Relaxed structures from a DFT study of N on O's site near the interface of amorphous Al2O3 on amorphous InGa3Zn2O8

They can include metastable forms and reference structures, such as a clean host or a free molecule. Learned potentials proposed many of the starting structures, and made any amorphous part.

A periodic cell (Al104Ga60In20NO315Zn40, net moment 1 μB), relaxed in HSE06:
540
Lattice="11 11 0 -11 11 0 0 0 25.3497" pbc="T T T"
Ga -2.63 3.941 0.218
O -3.138 9.364 0.211
O 7.868 9.358 0.228
Ga -2.637 14.945 0.22
O 0.272 9.903 0.273
O 0.277 20.896 0.276
In 2.526 3.896 0.402
In 2.525 14.898 0.397
O -5.395 7.196 0.685
O 5.606 7.193 0.705
Zn -3.473 11.304 0.686
Zn 7.547 11.302 0.701
Zn -7.419 11.688 0.669
Zn 3.576 11.686 0.666
Ga -1.422 9.083 0.918
Ga -5.463 16.241 0.943
Ga 5.54 16.241 0.934
Ga -1.416 20.078 0.932
Ga 3.436 7.336 0.977
Ga 3.442 18.335 0.969
O -2.052 5.495 1.134
O 3.681 5.468 1.113
O -2.057 16.498 1.141
O 3.684 16.466 1.107
In -0.022 6.191 1.23
O 1.509 7.72 1.168
O -5.219 14.186 1.19
O 5.786 14.182 1.191
In -0.025 17.189 1.237
O 1.514 18.712 1.17
O -2.025 2.862 1.596
O -2.024 13.866 1.594
O 0.337 0.989 1.732
Zn -0.074 2.877 1.657
O -7.723 10.124 1.736
O 3.274 10.133 1.747
O 0.333 11.996 1.733
O -8.034 13.307 1.674
O 2.96 13.309 1.669
Zn -0.073 13.884 1.659
Zn -9.565 9.692 1.891
Zn 1.433 9.694 1.883
O -2.021 10.543 2.129
O 8.987 10.535 2.149
O 6.29 11.347 2.191
O -4.716 11.36 2.184
O 0.736 4.482 2.337
O -1.122 7.8 2.319
O 0.733 15.489 2.349
O -1.115 18.799 2.34
Ga -4.951 13.103 2.608
Ga 6.052 13.092 2.605
O -7.063 7.818 2.733
O 3.929 7.826 2.745
O -5.005 5.52 2.763
Zn -2.693 6.414 2.761
O -5.013 16.518 2.777
Zn -2.694 17.417 2.771
O -3.745 8.009 3.073
O 7.247 8.004 3.099
Ga -0.72 11.388 3.133
Ga 10.299 11.379 3.14
Zn -2.32 3.671 3.279
Ga -5.379 7.299 3.295
Ga 5.61 7.295 3.308
Zn -2.312 14.671 3.281
Ga -7.151 9.89 3.445
Ga 3.848 9.888 3.455
In -3.703 10.014 3.458
In 7.293 10.008 3.48
Ga -8.168 13.026 3.461
Ga 2.829 13.025 3.454
O 0.371 9.845 3.586
O 0.39 20.845 3.612
O 4.659 13.541 3.847
O 0.953 6.738 3.878
O -3.718 13.446 3.939
O 7.285 13.433 3.937
O -6.339 13.548 3.854
Zn -6.22 15.582 3.908
Zn 4.789 15.578 3.889
O 0.964 17.743 3.9
Ga -0.288 8.084 3.954
Ga -0.278 19.088 3.976
Ga 1.264 4.826 4.07
O -8.133 11.362 4.135
O 2.867 11.367 4.143
Ga 1.27 15.836 4.08
O -0.985 1.829 4.287
O -2.31 5.242 4.299
Zn 2.806 7.142 4.288
O -0.992 12.85 4.278
O -2.298 16.242 4.302
Zn 2.824 18.142 4.276
O -5.571 9.753 4.354
O 5.418 9.759 4.386
O 1.762 2.965 4.573
O 1.765 13.966 4.574
O 3.118 16.215 4.648
O 3.105 5.217 4.651
O -2.359 10.681 4.932
O -8.02 8.919 5.002
O 2.953 8.924 5.012
O 8.634 10.663 4.961
O -5.842 7.217 5.123
O 5.133 7.221 5.137
Zn 1.591 10.341 5.111
Zn -9.373 10.336 5.154
Ga -2.688 12.522 5.214
Ga 8.32 12.511 5.211
Ga 5.497 13.451 5.548
O -0.963 8.026 5.629
Ga -5.498 13.46 5.555
O -5.073 15.268 5.616
O 5.915 15.257 5.601
O -0.94 19.028 5.658
O 0.523 4.709 5.809
O 0.549 15.718 5.833
Zn -0.289 2.914 5.876
Ga -6.352 8.853 5.935
Zn -0.291 13.93 5.864
Ga 4.605 8.847 5.96
O -4.342 12.157 6.119
O 6.657 12.155 6.115
In -3.186 4.979 6.206
In -3.171 15.993 6.21
Zn 4.82 5.86 6.408
Zn 4.816 16.857 6.387
O -2.241 2.861 6.488
In 2.438 3.874 6.516
O -2.232 13.864 6.499
In 2.457 14.849 6.507
Zn -0.251 6.34 6.585
Zn -0.206 17.358 6.629
In -1.876 9.583 6.693
In 9.155 9.577 6.724
O 0.574 10.305 6.698
O 4.067 13.433 6.728
O -6.941 13.467 6.718
O 0.664 21.275 6.771
O -6.426 10.436 6.952
O 4.563 10.434 6.987
O -3.891 9.17 7.203
O 7.137 9.177 7.261
Ga -4.668 10.819 7.406
Ga 6.331 10.812 7.372
O 0.971 13.476 7.447
O 0.968 2.503 7.462
O -1.811 5.73 7.469
O 1.319 7.077 7.484
O -1.787 16.732 7.469
O -4.683 6.008 7.631
O -4.673 17.025 7.645
O 1.33 18.08 7.602
O 3.623 5.11 7.717
O -6.762 8.048 7.747
O 3.645 16.075 7.709
O 4.235 8.049 7.772
Ga 0.848 8.765 7.788
Zn 1.509 11.603 7.766
Zn -9.536 11.628 7.871
Ga 0.912 19.784 7.915
O -2.162 11.264 8.091
O 8.904 11.276 8.071
Ga -6.55 12.947 8.424
Ga 4.464 12.91 8.438
O -0.895 8.865 8.478
In -2.941 13.243 8.489
In 8.062 13.209 8.474
O -0.858 19.917 8.547
Ga -7.108 9.784 8.621
Zn 2.882 6.711 8.68
In -4.812 7.822 8.744
Ga 3.88 9.778 8.661
O -4.864 12.207 8.688
O 6.146 12.153 8.699
Zn 2.944 17.689 8.711
In 6.203 7.829 8.783
O -7.797 11.706 8.837
O 2.05 9.53 8.898
O 3.165 11.731 8.877
Ga 5.455 15.822 8.922
Ga -5.513 15.854 8.946
O -3.872 3.983 9.042
O -8.89 9.479 9.086
O -3.84 15.022 9.077
Ga 0.385 2.754 9.248
Zn -2.199 5.113 9.237
Ga 0.382 13.748 9.215
Zn -2.181 16.17 9.252
O -1.349 3.214 9.521
O -1.329 14.241 9.541
O -5.469 9.736 9.561
O 5.489 9.69 9.639
O -6.49 14.335 9.621
O 4.495 14.287 9.644
O 0.32 0.87 9.678
O 0.254 11.877 9.695
O 1.62 4.004 9.826
Ga 9.667 10.933 9.77
Ga -1.418 10.958 9.796
O -6.161 6.285 9.92
Ga -1.528 7.92 9.914
O 1.617 14.951 9.861
O 4.891 6.321 9.958
O -3.241 7.308 9.974
O -3.173 18.277 9.965
Ga -1.47 18.928 9.974
Zn 1.929 11.044 10.349
O -0.934 6.26 10.35
O -0.835 17.268 10.358
Zn -8.786 11.101 10.499
Zn -4.733 11.307 10.547
O 2.137 6.932 10.639
Zn 6.321 11.237 10.568
O -2.78 12.049 10.564
O 8.259 11.987 10.561
Ga 3.118 3.419 10.815
Ga 3.091 14.317 10.826
O 2.281 17.864 10.774
O -1.243 9.483 10.991
O -1.199 20.492 11.033
In 0.737 5.441 11.163
In 0.78 16.392 11.236
O 2.979 9.801 11.337
O -7.821 9.742 11.477
O 2.44 12.728 11.514
N -8.66 12.825 11.455
In -1.854 2.571 11.675
Zn -3.267 6.3 11.729
In -1.838 13.629 11.677
Ga 4.276 17.377 11.706
Ga 4.433 6.416 11.753
Zn -3.184 17.331 11.761
Ga 2.185 8.297 11.914
O -0.078 3.599 11.958
O 3.597 4.718 12.036
Ga 2.227 19.307 11.988
O -2.821 4.459 12.148
O -5.705 12.023 12.074
O 5.335 12.017 12.069
O -0.011 14.557 12.082
O -2.802 15.479 12.143
O 3.537 15.628 12.052
O -5.039 6.89 12.367
O 6.067 6.969 12.404
Zn 3.679 11.156 12.524
Ga -1.192 9.088 12.841
O -0.719 12.074 12.814
Ga 1.065 12.527 12.797
O -0.632 1.108 12.901
Ga 1.188 1.461 12.922
O -2.631 7.913 12.949
Zn -6.869 10.607 12.927
Ga -1.143 20.11 12.877
O 3.481 7.485 12.997
O 0.588 8.302 12.977
O -2.499 18.854 12.979
O 0.636 19.332 13.026
O 3.482 18.457 13.088
O 0.667 5.621 13.292
O 0.678 16.648 13.332
Ga 6.2 12.844 13.425
Ga -4.843 12.922 13.381
Ga -4.402 8.202 13.509
O 1.966 11.044 13.509
Ga 6.747 8.265 13.561
O -8.846 11.034 13.582
O -2.991 13.118 13.597
O 8.047 13.103 13.609
Al 0.055 4.033 13.672
O -5.008 14.716 13.681
O 6.002 14.651 13.714
Al -3.172 4.084 13.837
Zn 4.109 4.182 13.779
O -4.867 9.995 13.758
O 6.586 10.056 13.804
Al -3.167 15.107 13.83
Zn 4.141 15.155 13.783
Al 0.151 15.059 13.855
O 1.363 13.778 14.047
O 1.275 2.849 14.103
Al 0.711 7.041 14.267
Al 0.725 18.065 14.314
O -1.323 10.022 14.425
O 9.726 10.029 14.461
O -1.446 4.032 14.603
Ga -1.575 11.957 14.559
Ga 9.475 11.955 14.61
O -1.469 15.016 14.595
O -3.498 5.601 14.8
Al 3.747 7.509 14.837
O -3.488 16.619 14.798
Al -7.252 7.483 14.911
O 4.217 5.727 15.04
O -5.215 7.595 15.127
O 5.791 7.624 15.103
O -7.561 9.311 15.14
O 3.394 9.308 15.101
Al 2.029 10.473 15.146
O -5.534 12.385 15.088
O 5.537 12.36 15.136
O 4.21 16.691 15.069
Al -8.931 10.482 15.227
O 2.093 6.803 15.277
O -0.676 7.279 15.29
Al -4.622 10.852 15.303
Al 6.506 10.851 15.343
O 2.093 17.804 15.339
O -0.658 18.288 15.349
O 3.301 3.459 15.507
O 3.317 14.421 15.521
Al -5.105 16.8 15.63
Al -5.108 5.776 15.654
Al -2.225 6.492 15.739
O -3.006 11.376 15.841
Al 1.505 13.507 15.818
Al -2.22 17.502 15.752
O -0.438 1.917 15.932
Al 1.458 2.538 15.875
Al 2.561 5.146 15.902
Al -1.022 8.989 15.917
O 8.096 11.388 15.927
O -0.462 12.894 15.868
O 0.839 15.281 15.878
Al 2.545 16.112 15.878
O 0.695 9.651 16.026
O 2.318 11.949 16.05
Al -1.023 20.001 15.96
O -2.694 8.223 16.106
O -8.69 11.995 16.079
O -2.706 19.226 16.107
O 0.71 20.658 16.058
O 0.873 4.297 16.152
Al -6.207 13.719 16.171
Al 4.826 13.699 16.179
Al -1.119 3.589 16.407
Al -1.153 14.557 16.378
O -5.228 9.792 16.545
O 5.774 9.81 16.533
O -5.147 15.13 16.479
O 5.858 15.124 16.512
Al 6.62 8.218 16.748
Al 4.107 9.37 16.74
Al -4.351 8.214 16.758
Al -6.884 9.342 16.813
O -1.955 5.193 16.938
O -1.962 16.174 16.934
O -2.836 2.882 16.962
O -6.926 7.625 17.023
O 4.108 7.66 17.014
O -2.851 13.86 16.95
O -4.248 6.376 17.187
O -4.255 17.376 17.177
Al -3.612 4.421 17.378
Al -2.978 12.188 17.439
Al -3.627 15.411 17.362
Al 8.055 12.226 17.491
O 2.709 5.328 17.639
O -8.078 10.212 17.63
O 2.944 10.2 17.643
O 2.636 16.279 17.622
O 4.385 12.942 17.669
O -6.609 12.952 17.665
O 1.623 2.55 17.834
Al 1.194 9.622 17.764
O 1.619 13.565 17.765
Al 1.179 20.628 17.797
Al -8.247 12.046 17.936
Al 2.76 12.026 17.915
O -0.719 9.116 18.108
O -0.737 20.124 18.116
O -0.619 3.479 18.236
Al 1.252 4.364 18.243
Al 2.954 6.997 18.165
O 1.488 7.966 18.238
O -0.598 14.472 18.192
Al 2.902 17.952 18.152
O 1.466 18.96 18.247
O -4.384 11.605 18.332
O 6.624 11.624 18.336
Al 1.256 15.326 18.35
O -1.554 11.806 18.427
O -4.077 8.528 18.487
O 6.92 8.534 18.475
O 9.446 11.831 18.504
Al 0.003 12.802 18.516
Al 0.007 1.824 18.569
O 0.199 5.754 18.581
O -10.037 11.211 18.611
O 0.977 11.216 18.573
O 0.2 16.732 18.596
Al -3.673 17.832 18.933
Al -1.44 5.07 18.971
Al -3.661 6.828 18.951
Al -0.161 7.447 18.963
Al -1.459 16.062 18.952
Al -0.176 18.437 18.963
O -3.404 4.791 19.096
O -1.92 6.874 19.104
O -3.41 15.777 19.081
O -1.927 17.865 19.077
Al -5.772 12.546 19.208
Al 5.221 12.554 19.216
Al -1.443 10.262 19.326
Al -4.54 10.048 19.423
Al 6.464 10.066 19.391
Al 9.547 10.264 19.352
O -6.226 9.36 19.598
O 4.808 9.362 19.646
O -7.51 11.933 19.665
O 3.479 11.934 19.671
O 3.555 6.822 19.793
O 3.538 17.789 19.768
O 1.946 4.274 20.044
O -4.962 6.439 20.099
O 6.046 6.437 20.095
O -4.949 13.902 20.133
O 6.048 13.912 20.133
O 1.96 15.245 20.073
O -2.93 10.114 20.211
O 8.051 10.083 20.223
O 0.556 12.905 20.231
O 0.549 1.897 20.282
Al -9.941 11.153 20.494
Al 1.079 11.16 20.463
Al -4.777 15.695 20.525
Al 6.226 15.699 20.529
Al -6.022 7.839 20.6
Al 4.995 7.838 20.636
O -8.824 9.743 20.591
O 2.186 9.748 20.589
O -5.201 11.454 20.622
O 5.803 11.467 20.624
O -1.127 4.71 20.69
O 0.279 7.502 20.681
Al -7.146 10.465 20.667
Al 3.862 10.466 20.677
O -1.139 15.707 20.677
O 0.262 18.495 20.68
Al 3.019 5.496 20.801
O -0.467 10.338 20.76
Al 3.022 16.49 20.821
O -0.483 21.323 20.788
Al 1.395 3.062 21.223
Al 1.383 14.028 21.244
O 4.445 4.594 21.377
O 4.447 15.594 21.388
Al 0.142 5.83 21.537
Al 1.819 8.155 21.529
O -4.666 8.655 21.51
Al -4.34 12.809 21.479
Al 6.66 12.818 21.48
Al 0.124 16.826 21.533
Al 1.804 19.15 21.529
O 6.339 8.595 21.597
O 1.899 6.263 21.924
O -7.322 8.21 21.862
O 3.681 8.231 21.883
Al -3.294 9.596 21.869
Al 7.697 9.575 21.887
O 1.883 17.253 21.921
O -3.732 4.879 22.031
O 8.334 13.35 21.976
O -2.666 13.354 21.969
O -3.738 15.879 22.031
Al -2.046 4.219 22.146
Al -2.053 15.216 22.143
O -8.24 13.449 22.239
O -9.912 11.384 22.288
O 1.092 11.419 22.259
O 2.764 13.451 22.252
O 0.516 4.002 22.395
O 0.493 14.983 22.391
O -7.008 10.936 22.472
O 3.999 10.941 22.479
Al -0.285 10.189 22.576
Al -6.79 14.381 22.646
Al -0.294 21.171 22.6
O -1.817 9.068 22.702
Al 4.216 14.38 22.655
O -1.822 20.055 22.722
O -1.123 6.043 22.772
O -3.806 11.116 22.831
O 7.192 11.103 22.843
O -5.301 13.444 22.837
O 5.705 13.448 22.843
O -1.134 17.032 22.773
O 0.901 8.842 23.031
Al -8.441 11.828 23.036
Al 2.562 11.825 23.035
O 0.892 19.816 23.036
Al -4.348 5.776 23.435
O -5.912 6.414 23.398
O 5.077 6.408 23.416
Al -4.356 16.777 23.436
Al -1.668 7.487 23.534
Al -6.712 7.926 23.463
Al 4.292 7.929 23.477
Al -5.541 10.824 23.499
Al 5.461 10.817 23.514
Al -2.473 12.376 23.459
Al 8.521 12.361 23.46
Al -1.675 18.474 23.55
O -1.677 3.777 23.937
O -0.974 11.485 23.862
O 10.019 11.474 23.877
O -1.686 14.768 23.938
O -3.345 7.127 24.007
O -3.347 18.116 24.03
Al 0.089 3.974 24.062
O -5.527 9.154 24.098
O 5.466 9.157 24.136
Al 0.079 14.972 24.064
O -6.897 14.479 24.407
O 4.108 14.484 24.412
O -8.036 8.034 24.624
O 2.962 8.04 24.632
O -8.851 11.564 24.691
O 2.142 11.558 24.686
O -4.304 4.598 24.824
Al 1.126 8.404 24.772
Al -5.241 13.589 24.761
Al 5.763 13.585 24.765
O -4.309 15.596 24.825
Al 1.127 19.393 24.779
O -5.832 11.859 24.895
O 5.164 11.863 24.9
O -3.425 12.909 24.859
O 7.579 12.905 24.864
O 0.971 5.152 25.011
O -0.661 7.716 24.979
Al -4.35 8.201 25.035
O 0.964 16.151 25.01
O -0.662 18.706 24.992
O 0.554 2.598 25.065
Al 6.651 8.197 25.054
O 0.556 13.6 25.066
Al 0.438 0.755 25.218
Al 0.434 11.758 25.218
